We ran rev-vdW-DF2 on Cu2SSe in P4mm and found that its heat of formation is -0.12 eV atom⁻¹. When Al5AgSe8 in F-43m is calculated with PET-MAD-S 1.6 (machine-learned potential), the heat of formation is -0.88 eV atom⁻¹. We ran r²SCAN+D3(BJ) on InB3N2P2 in Cm and found that its heat of formation is -0.19 eV atom⁻¹. When Al3Ni (ε, Pnma) is measured, the formation enthalpy is -150.7 kJ/mol, or -0.3905 eV/atom. We ran MACE-MPA-0 (machine-learned potential) on Al3Ni in I4/mmm and found that its heat of formation is -0.22 eV atom⁻¹. When Ge2SiN4 in I-42d is calculated with PET-MAD-S 1.6 (machine-learned potential), the heat of formation is -0.49 eV atom⁻¹. When Ti2CN in R-3m is calculated with DFT-r2SCAN (remark: doubtful: it includes the strain energy of another functional's geometry), the heat of formation is -1.52 eV atom⁻¹. When Al2B3N4As in Cm is calculated with DFT (LDA) (remark: doubtful: it includes the strain energy of another functional's geometry), the heat of formation is -1.04 eV atom⁻¹. We ran DFT-PBE on orthorhombic PbBaO3 (Imma symmetry before relaxation) and found that its heat of formation is -1.68 eV atom⁻¹. We ran AM05 on Ga3PSb2 in P3m1 (remark: doubtful: it includes the strain energy of another functional's geometry) and found that its heat of formation is -0.16 eV atom⁻¹. We ran PBE+D3(BJ) on ReMoSTe3 in P3m1 and found that its heat of formation is -0.18 eV atom⁻¹. When anti-PbCl2-type Cs2Se (initial structure: Pnma) is calculated with WC (remark: doubtful: it includes the strain energy of another functional's geometry), the heat of formation is -1.09 eV atom⁻¹. When Ti3TaSi8 in Pmm2 is calculated with DFT-PBEsol, the heat of formation is -0.60 eV atom⁻¹. When MnHfZr in Imma is calculated with DFT-PBE, the heat of formation is -0.03 eV atom⁻¹. We ran AM05 on Ga5N4As in I-4m2 and found that its heat of formation is -0.40 eV atom⁻¹. When Y2La2N3F3 in Pm is calculated with SevenNet-0 (machine-learned potential), the heat of formation is -2.47 eV atom⁻¹. We ran DFT-PBE on TaScO4 in I-4m2 and found that its heat of formation is -3.18 eV atom⁻¹.